First-principles data

Within r2SCAN+D3(BJ), Ga4TeSe2S in Cm is found to have a hole eff. mass (directional harmonic avg.) of 0.352 m0, a G_Hill of 18.81 GPa, an E_VRH of 46.62 GPa, a Ga4Se3S–Ga4Te3S mixing energy (Cm endmembers as reference) of 14.39 meV per atom and a VRH Poisson's ratio of 0.239.
ordered Mg0.5Cd0.5Cl2 in C2/m was studied in PBE+D3(BJ), where its hole eff. mass (directional harmonic avg.) equals 1.459 m0.